Computed values

monoclinic LiBaGaP$_{2}$(100) surface (C2/m), film 10.8 angstroms in thickness | HSE06 | E$_{surf}$: 0.90 J/m²
orthorhombic germanium disulfide (GeS$_{2}$) (Fdd2), (010) surface, film 15.0 angstroms in thickness | optB88-vdW (remark: doubtful: it includes the strain energy of another functional's geometry) | E$_{surf}$: 0.36 J/m²
trigonal Pt$_{2}$NiCuAl$_{6}$(11$\bar{2}$0) surface (P3m1), film 4.1 angstroms in thickness | r²SCAN | E$_{surf}$: 1.57 J/m²
cubic SrRhAs(001) surface (P2$_{1}$3), film 9.7 angstroms in thickness | MACE-MPA-0 (machine-learned potential) | E$_{surf}$: 0.74 J/m²